First-principles data

Formula; Symmetry; Functional; Result
(021) Cu2ZnSnTe2Se2 surface; C2, no. 5; r2SCAN+rVV10; surface energy σ 0.51 J/m2
Na4CdP2; R-3m, no. 166; DFT-r2SCAN; "modulus of elasticity in shear 14 GPa; Young's modulus 35 GPa"